Relaxed structures from a DFT study of interstitial Cl near the interface of amorphous HfO2 on amorphous InGaZn4O7

They can include metastable forms and reference structures, such as a clean host or a free molecule. Learned potentials proposed many of the starting structures, and made any amorphous part.

A periodic cell (ClGa22Hf80In22O314Zn88, charge +3), relaxed in HSE06:
527
Lattice="11 11 0 -11 11 0 0 0 26.5684" pbc="T T T"
Cl 7.362 8.491 0.122
O -6.6 8.601 0.152
O 4.449 8.989 0.423
O 3.055 6.613 0.64
O 0.036 7.124 0.566
O 2.979 17.479 0.648
O -0.038 18.108 0.55
O -1.268 9.468 0.835
In 1.47 2.499 0.852
O -4.196 8.929 0.882
In 1.452 13.495 0.877
Zn -3.141 17.235 1.018
Zn -3.63 7.059 1.093
Zn -10.8 10.799 1.104
Zn 0.177 10.755 1.052
O -1.238 20.544 1.064
Zn 6.107 12.834 1.23
O -4.825 5.509 1.327
Zn -5.056 12.71 1.344
O -4.818 16.319 1.315
O 1.395 4.488 1.432
Zn -8.126 8.363 1.448
O 5.319 9.622 1.366
O -9.118 9.954 1.524
O -5.842 10.919 1.498
O 4.915 10.981 1.457
O 1.355 15.459 1.501
In -3 10.467 1.552
Zn 2.74 8.277 1.656
O 1.773 9.87 1.733
In 8.004 10.436 1.656
O -0.142 1.603 2.039
Zn 4.487 5.953 1.986
O -0.102 12.551 2.039
Zn 4.444 17.06 1.959
Zn -0.798 7.899 2.184
Zn -7.658 11.049 2.183
Zn -0.79 18.921 2.235
O -3.136 12.365 2.31
Zn 3.15 10.994 2.414
O 7.802 12.318 2.426
Zn -5.441 9.12 2.473
O -8.393 12.835 2.473
O 2.641 12.84 2.509
O -5.578 14.025 2.622
O 5.494 14.051 2.582
O -2.465 18.011 2.62
O -2.119 4.059 2.71
Zn -4.101 4.337 2.72
O -2.115 15.066 2.683
Ga -1.702 2.309 2.831
O -2.532 7.2 2.766
Ga -1.67 13.313 2.771
Zn -4.108 15.174 2.788
O 4.119 7.637 2.948
O -6.758 7.808 2.894
Zn 1.486 5.104 3.208
Zn 1.531 16.173 3.238
O 3.5 5.273 3.603
O 7.028 9.82 3.572
O -3.946 9.92 3.56
O 3.533 16.397 3.61
Zn 0.991 1.822 3.72
O 0.153 6.466 3.678
Zn 5.438 8.718 3.728
In -7.252 14.119 3.748
In 3.793 14.214 3.69
O 0.169 17.491 3.681
Zn 0.994 12.879 3.763
O -0.741 9.141 3.929
O -7.001 10.617 4.042
O -0.735 20.134 4.006
In -1.95 5.668 4.125
O 4.113 10.39 4.087
In -1.944 16.675 4.131
O 1.715 3.49 4.439
Zn -2.788 8.634 4.402
Zn -5.188 11.221 4.395
Zn 5.86 11.351 4.363
O 1.79 14.534 4.446
O -0.989 12.86 4.515
O -1.026 1.84 4.55
O -3.914 4.865 4.626
O 2.183 8.322 4.636
O -3.904 15.867 4.635
Ga 3.657 18.034 4.619
O 2.224 19.346 4.618
Ga 3.502 6.859 4.701
Zn -0.847 10.919 4.725
Ga 0.393 7.927 4.791
Zn 8.342 8.882 4.783
Zn 10.26 10.924 4.809
Ga 0.45 18.91 4.813
O 5.029 13.063 5.041
O -9.697 11.297 5.125
O 1.357 11.283 5.101
O -5.971 13.083 5.102
Ga -8.226 10.022 5.198
Ga 2.755 9.974 5.246
O 5.135 7.544 5.463
Zn 6.387 14.359 5.533
Zn -4.627 14.37 5.55
O -2.691 7.171 5.657
O -5.917 7.382 5.718
O -2.718 18.185 5.673
Zn 1.048 4.663 5.888
O -0.945 4.947 5.865
Zn 1.075 15.676 5.92
O -0.939 15.949 5.86
Zn -1.411 3.05 6.134
Zn -4.454 6.135 6.101
O -2.077 10.425 6.126
O 8.914 10.354 6.127
Zn -1.402 14.048 6.121
Zn -4.462 17.167 6.081
O 2.467 6.048 6.19
O 6.057 10.83 6.337
O 2.411 17.086 6.261
O -4.96 10.848 6.386
O 0.123 7.906 6.606
O 0.099 18.898 6.605
Ga 1.213 1.369 6.666
Ga 1.233 12.331 6.66
O 7.794 13.394 6.737
Zn -5.611 8.983 6.764
Zn -6.305 12.278 6.805
Zn 4.718 12.288 6.787
O -3.205 13.43 6.753
O 0.499 3.014 6.943
Zn 5.321 8.977 6.88
O -7.672 9.505 6.912
O 3.322 9.457 6.944
O 0.508 13.98 6.919
O 5.372 15.495 6.905
O -5.611 15.6 6.9
Ga -3.292 11.517 6.954
Ga 7.707 11.492 6.964
In -1.533 6.567 7.331
In -1.524 17.552 7.345
Zn -0.798 9.566 7.369
O -8.135 12.127 7.426
O 2.898 12.084 7.403
Zn 3.707 5.263 7.55
Zn 3.72 16.296 7.495
Zn -0.703 20.547 7.458
Zn 1.993 7.678 7.603
Zn 2 18.65 7.581
O 0.058 0.36 7.689
O 0.138 11.294 7.709
O -3.364 5.536 7.989
O -3.341 16.538 8.012
O -4.65 8.348 8.376
O 6.273 8.306 8.415
In -4.4 14.697 8.446
Ga -8.324 10.463 8.487
Ga 2.688 10.461 8.526
O 5.272 13.008 8.512
O -5.753 13.068 8.514
In 6.579 14.673 8.457
Zn 0.635 3.9 8.741
O -0.306 5.592 8.736
O -1.621 8.398 8.736
Zn 0.668 14.883 8.724
O -0.29 16.567 8.733
O 3.466 6.881 8.772
O 7.701 11.236 8.758
O -3.311 11.28 8.76
O -1.608 19.381 8.768
O 1.391 20.147 8.79
O 2.606 4.158 8.928
O 1.459 9.116 8.88
O 2.636 15.153 8.892
O 3.479 17.918 8.868
Zn -7.682 13.362 9.225
Zn 3.352 13.365 9.218
Ga 0.246 0.935 9.441
Ga 0.261 11.929 9.444
Zn -6.355 8.366 9.482
In -4.24 6.472 9.623
O -6.806 10.264 9.615
Zn -5.258 11.571 9.627
In -4.236 17.496 9.628
Zn 4.569 8.3 9.696
O 4.206 10.24 9.651
Zn 5.756 11.53 9.658
O -0.317 2.602 9.821
In 7.729 9.345 9.841
In -3.311 9.366 9.805
O -8.957 11.782 9.837
O 2.065 11.81 9.828
O -0.299 13.599 9.809
O 5.364 15.913 10.026
O -5.644 15.952 10.05
In -0.112 8.954 10.272
In -0.047 19.957 10.349
O -0.892 10.893 10.37
O 10.117 10.895 10.384
Zn -2.744 12.373 10.436
Zn 8.291 12.371 10.428
O -3.641 14.147 10.416
O 7.39 14.138 10.408
In 3.305 5.56 10.45
Ga -0.714 5.94 10.468
In 3.308 16.519 10.453
Ga -0.692 16.933 10.463
O -2.556 6.124 10.885
O -4.935 7.991 10.868
O 6.24 8.059 10.928
O -2.537 17.129 10.875
O 4.102 13.107 11.043
O 0.578 18.123 11.042
O 0.5 7.167 11.069
O -4.105 11.001 11.095
O 6.96 11.011 11.111
O -6.937 13.119 11.054
Zn -5.439 14.382 11.369
Zn 5.591 14.367 11.371
O -2.079 8.886 11.48
In -7.669 10.994 11.545
O -1.991 19.875 11.512
Zn -2.544 4.278 11.643
O 3.745 7.342 11.576
In 3.335 11.027 11.555
Zn -2.556 15.288 11.634
O -0.526 4.576 11.712
O -0.559 15.571 11.717
Zn -0.229 2.638 11.778
Zn -0.223 13.644 11.766
O -9.401 9.805 11.927
O 1.578 9.916 11.961
Zn 2.028 8.056 12.108
O 2.313 15.612 12.071
O 3.724 17.901 12.088
O 2.417 4.718 12.154
Zn -1.565 10.64 12.232
Zn 2.072 18.954 12.183
Zn 9.43 10.648 12.252
O -1.914 12.616 12.281
O 9.098 12.625 12.307
Zn -8.248 13.709 12.407
Zn 2.763 13.698 12.414
Zn -2.716 18.401 12.53
Zn -2.689 7.402 12.553
Ga -5.825 7.95 12.581
Ga 5.176 8.032 12.59
O -6.296 9.731 12.583
O 4.751 9.833 12.627
Zn -4.636 10.781 12.941
O 1.039 1.854 12.969
Zn 6.419 10.83 12.958
O 1.024 12.888 12.988
Zn 0.571 5.496 13.085
Zn 0.57 16.449 13.08
O -5.854 15.001 13.196
O 5.16 15.026 13.169
O -4.446 7.037 13.427
O 6.516 7.017 13.408
O -7.262 11.932 13.456
O 3.698 12.008 13.46
O -2.796 4.125 13.564
O -2.81 15.108 13.557
Zn 3.503 16.149 13.602
O 1.45 7.17 13.718
Zn -9.944 10.86 13.701
Zn 1.037 10.908 13.703
Zn 3.493 4.977 13.803
O -4.455 12.611 13.793
O 6.565 12.645 13.798
Ga -2.733 13.279 13.845
O 1.382 18.127 13.783
O -1.418 6.675 13.871
O -0.805 9.99 13.871
Ga 8.292 13.299 13.876
O -1.476 17.675 13.896
O -0.789 20.989 13.89
Zn -4.495 5.097 13.977
Zn -4.496 16.088 13.96
Zn -0.236 8.149 14.301
O -3.85 9.593 14.291
O 7.183 9.578 14.27
Zn -0.265 19.124 14.329
O 2.935 3.149 14.435
O 2.967 14.252 14.433
O -0.059 4.292 14.636
O 4.493 8.156 14.623
Zn -6.925 10.245 14.607
Zn 4.064 10.306 14.592
O -6.487 8.202 14.731
Hf -6.188 13.2 14.694
Hf 4.817 13.266 14.667
O -0.066 15.293 14.656
O -8.816 9.719 14.899
O 2.194 9.759 14.907
Hf 1.093 2.674 14.994
Hf 1.147 13.722 14.988
O -1.718 12.527 15.174
O 9.341 12.558 15.191
Hf -1.71 5.28 15.35
Hf 2.567 7.732 15.395
Hf -2.27 10.331 15.366
Hf 8.745 10.323 15.373
Hf -1.724 16.272 15.354
O 3.122 16.773 15.427
Hf 2.567 18.717 15.433
O 3.043 5.758 15.498
Hf -4.502 7.847 15.534
Hf 6.506 7.841 15.498
O -3.725 5.907 15.617
O -10.026 11.837 15.598
O 0.962 11.886 15.6
O -3.742 16.896 15.61
O -6.235 11.67 16.026
O 4.77 11.705 15.997
O -5.93 14.772 16.039
O 5.128 14.783 16.034
O 0.629 7.941 16.119
O -2.535 8.352 16.109
O -2.539 19.349 16.113
O -2.789 3.78 16.238
O -2.82 14.774 16.231
O 0.63 18.946 16.167
O 7.538 11.478 16.52
O -0.755 10.006 16.607
O -3.468 11.452 16.56
O -0.763 21 16.633
O 1.785 3.295 16.817
O 1.832 14.325 16.826
O 5.835 9.109 16.946
Hf -9.699 10.269 16.875
Hf 1.298 10.295 16.855
O -5.614 6.56 17.029
O 5.37 6.572 16.99
O -5.14 9.087 17.025
O -1.177 6.032 17.145
Hf 3.407 15.617 17.077
Hf 3.339 4.609 17.162
O -8.113 8.76 17.204
O 2.882 8.756 17.178
Hf -2.27 13.067 17.194
Hf 8.736 13.077 17.212
O -1.207 17.03 17.161
Hf -4.441 15.696 17.341
Hf -4.4 4.726 17.374
Hf -0.916 8.047 17.439
Hf -0.922 19.042 17.462
Hf 5.846 11.066 17.631
Hf -5.161 11.042 17.67
O -0.758 14.496 18.03
O -0.767 3.507 18.085
O -9.078 11.69 18.093
O 1.929 11.707 18.077
Hf -6.543 7.91 18.205
Hf 4.457 7.922 18.155
O -0.862 1.03 18.303
O 2.962 6.215 18.339
O -0.867 12.031 18.293
O -3.771 13.838 18.306
O 7.238 13.85 18.316
O 2.977 17.198 18.28
Hf 0.887 2.293 18.525
Hf 0.899 13.309 18.515
O -6.137 15.239 18.494
O 4.882 15.246 18.492
O 0.314 9.391 18.628
O 0.285 20.407 18.667
O -3.318 5.8 18.758
O -3.365 16.811 18.757
O -2.247 8.648 18.919
O 4.747 9.867 18.938
O -2.286 19.659 18.909
O -6.294 9.864 18.975
O -3.529 11.236 19.018
O 7.49 11.264 18.98
O 2.306 3.79 19.208
Hf -1.455 5.099 19.195
O -5.929 12.467 19.211
O 5.093 12.476 19.204
O 2.311 14.774 19.242
Hf -1.489 16.039 19.176
O 0.307 6.86 19.366
O 0.359 17.894 19.367
Hf -1.64 10.591 19.547
Hf 9.355 10.593 19.556
O -5.346 7.43 19.839
O 5.58 7.36 19.802
Hf 1.887 16.686 20.029
Hf 1.846 5.677 20.085
Hf -6.837 14.196 20.078
Hf 4.178 14.224 20.083
Hf -3.374 18.575 20.188
Hf -3.329 7.686 20.308
Hf -3.817 12.935 20.276
Hf 7.186 12.961 20.26
O -2.378 3.619 20.394
Hf 1.057 8.755 20.351
O -2.384 14.595 20.365
Hf 1.041 19.727 20.369
O 0.601 1.985 20.537
O 2.389 10.3 20.517
Hf 4.344 10.95 20.523
O 0.591 12.997 20.526
O 2.802 18.586 20.541
O 2.737 7.564 20.626
O -8.635 10.277 20.589
Hf -6.68 10.95 20.556
O -0.062 4.667 20.749
O -0.085 15.645 20.716
O -2.037 12.09 20.834
O 8.946 12.098 20.841
O -1.967 17.398 20.828
O -2.007 6.393 20.94
O -0.124 10.331 21.045
O -5.111 14.383 21.063
O 5.895 14.361 21.129
O -0.163 21.31 21.069
O 3.579 5.005 21.165
O -7.71 12.642 21.173
O 3.318 12.648 21.169
O 3.6 16.023 21.151
O -2.623 9.495 21.294
O 8.333 9.465 21.315
O -4.87 11.497 21.423
O 6.173 11.463 21.395
Hf -1.024 2.711 21.574
Hf 4.653 7.331 21.637
Hf -1.043 13.699 21.596
Hf -6.306 7.405 21.657
O 4.744 9.382 21.804
Hf -9.463 11.676 21.83
Hf 1.557 11.701 21.79
O -6.327 9.447 21.926
O 6.706 7.837 22.089
O -0.048 7.995 22.083
O -0.12 18.977 22.101
O -4.294 8.013 22.172
O 1.393 16.993 22.244
O 1.409 5.97 22.346
Hf -0.74 5.864 22.438
Hf -0.762 16.844 22.366
O -5.229 5.896 22.631
Hf 6.659 9.924 22.555
O -3.142 13.469 22.653
O 7.891 13.51 22.712
O 5.588 5.824 22.764
Hf -1.162 9.847 22.815
Hf -4.456 10.065 22.754
O 1.704 9.759 22.948
O -0.175 12.164 22.949
Hf -4.445 15.004 22.898
Hf 6.556 15.086 22.947
Hf -1.112 20.807 22.872
O -0.191 1.14 22.963
O 1.786 3.333 23.036
O -9.489 9.724 23.028
Hf 3.044 4.736 23.136
O 1.745 14.39 23.051
Hf 2.982 15.807 23.107
O -2.851 16.456 23.143
O -0.689 3.918 23.198
O -0.757 14.951 23.229
O 3.513 7.239 23.348
O 3.522 18.216 23.319
O -2.709 5.475 23.429
Hf 1.513 7.774 23.467
Hf 1.482 18.702 23.49
O 8.236 10.794 23.622
O -2.729 10.86 23.599
O -6.379 14.431 23.6
O 4.619 14.577 23.624
O 2.309 12.085 23.738
O -2.156 8.258 23.82
O -8.689 11.986 23.773
O -2.307 19.2 23.872
Hf -3.919 17.921 24.002
Hf -3.879 7.072 24.088
O -5.282 11.549 24.218
O 5.737 11.731 24.186
O 5.813 8.893 24.355
O -0.057 17.682 24.449
Hf 0.562 2.489 24.474
O 0.05 6.719 24.534
O -4.986 8.85 24.513
Hf 0.507 13.535 24.485
Hf 7.809 12.549 24.563
O -0.11 9.552 24.667
Hf -3.227 12.529 24.657
Hf -6.97 12.855 24.811
Hf 3.966 13.036 24.808
O -0.264 20.511 24.788
Zn -1.854 4.175 24.897
Hf 1.83 10.498 24.903
O -3.854 14.579 24.893
O 2.445 16.709 24.871
O 2.63 5.657 24.952
Hf -9.193 10.428 25.012
O 7.171 14.574 24.952
Zn -1.883 15.322 25.024
O -1.455 2.119 25.138
O -1.476 13.152 25.139
O -5.397 6.128 25.247
O 2.361 8.539 25.264
O 2.186 19.427 25.257
O 5.64 6.206 25.357
Hf 3.93 7.19 25.428
Hf -7.085 7.183 25.455
O 2.388 2.863 25.612
O 3.668 11.104 25.628
O 2.362 13.925 25.646
Hf -1.21 18.937 25.637
O 0.006 4.134 25.729
Hf -1.131 8.067 25.659
Hf 5.543 10.389 25.676
O -7.355 10.987 25.715
O -2.496 17.18 25.725
O 0.02 15.098 25.794
O -2.762 6.923 25.904
O 0.789 0.857 26.056
Hf -5.454 10.168 26.059
O 0.825 11.849 26.064
Zn -5.14 15.325 26.197
Zn 5.899 15.425 26.231
O -3.748 11.414 26.331
O -5.91 13.54 26.335
Hf 1.136 5.634 26.382
O 7.139 11.465 26.441
O 5.062 13.635 26.353
Hf 1.128 16.623 26.44
